* KBrO3 (11-20) deposited on SnO2 (101): r²SCAN+rVV10 work of separation (WoS) 0.999 J m-2, minimum atom–atom distance between film and substrate 2.13 Å, interface dipole potential -1.82 eV
* Pnma Ru4Si3(010) on Pnnm Pd2B(101): r²SCAN+rVV10 work of separation (WoS) 3.59 J m-2, minimum atom–atom distance between film and substrate 2.11 Å, CPD -0.346 eV
* PbF2 (111) deposited on hexagonal MoTe2 (0001): r²SCAN+rVV10 work of separation (WoS) 0.289 J m-2, minimum atom–atom distance between film and substrate 3.20 Å, interface dipole potential 0.0927 eV
* FeAs2 (101) deposited on cubic PbTiO3 (100): r²SCAN+rVV10 work of separation (WoS) 1.06 J m-2, minimum atom–atom distance between film and substrate 1.89 Å, interface dipole potential 0.694 eV